AcScGeO5 [C2/c] by r2SCAN → 3d orbital population per Sc atom (occupied states) 1.2, Sc 3d-band center vs. VBM (occupied states) -2.13 eV, 6d orbital population per Ac atom (occupied states) 1.0, Ac 6d-band center vs. VBM (occupied states) -2.51 eV, 5f orbital population per Ac atom (occupied states) 0.4, Ac 5f-band center vs. VBM (occupied states) -1.96 eV
Ba2PtBi6 [P-3m1] by r²SCAN+rVV10 → 5p orbital population per Ba atom (occupied states) 6.0, mean energy of the filled barium 5p states measured from the Fermi level -14.15 eV, 5d orbital population per Pt atom (occupied states) 9.0, mean energy of the filled platinum 5d states measured from the Fermi level -3.58 eV, 6s orbital population per Bi atom (occupied states) 1.9, mean energy of the filled bismuth 6s states measured from the Fermi level -10.96 eV
Tl2Cu2Hf3Se8 [C2/m] by r²SCAN+rVV10 → 4p orbital population per Se atom (occupied states) 4.6, Se 4p-band center vs. VBM (occupied states) -3.12 eV
CrVO4 [Pmn21] by r²SCAN+U → 3d orbital population per Cr atom (occupied states) 4.0, Cr 3d-band center vs. VBM (occupied states) -2.88 eV, 3d orbital population per V atom (occupied states) 2.8, V 3d-band center vs. VBM (occupied states) -4.80 eV, 2p orbital population per O atom (occupied states) 4.8, O 2p-band center vs. VBM (occupied states) -4.04 eV
Ba4PtAg3 [Pmm2] by r2SCAN → 5p orbital population per Ba atom (occupied states) 6.0, mean energy of the filled barium 5p states measured from the Fermi level -14.33 eV, 5d orbital population per Pt atom (occupied states) 9.5, mean energy of the filled platinum 5d states measured from the Fermi level -2.56 eV, 4d orbital population per Ag atom (occupied states) 9.9, mean energy of the filled silver 4d states measured from the Fermi level -5.03 eV
La2ThRe2N6 [I4/mmm] by r2SCAN → 5f orbital population per Th atom (occupied states) 0.7, mean energy of the filled thorium 5f states measured from the Fermi level -2.83 eV, 5d orbital population per Re atom (occupied states) 4.8, mean energy of the filled rhenium 5d states measured from the Fermi level -4.15 eV, 2p orbital population per N atom (occupied states) 4.0, mean energy of the filled nitrogen 2p states measured from the Fermi level -4.13 eV
Sr2PdSi [R3m] by r²SCAN+rVV10 → 4d orbital population per Pd atom (occupied states) 9.5, mean energy of the filled palladium 4d states measured from the Fermi level -3.46 eV, 3p orbital population per Si atom (occupied states) 3.6, mean energy of the filled silicon 3p states measured from the Fermi level -2.19 eV
C12H18BaN8O10 [C2] by r²SCAN+rVV10 → 5p orbital population per Ba atom (occupied states) 6.0, Ba 5p-band center vs. VBM (occupied states) -10.82 eV, 2p orbital population per C atom (occupied states) 2.6, C 2p-band center vs. VBM (occupied states) -5.49 eV, 2p orbital population per O atom (occupied states) 4.6, O 2p-band center vs. VBM (occupied states) -3.53 eV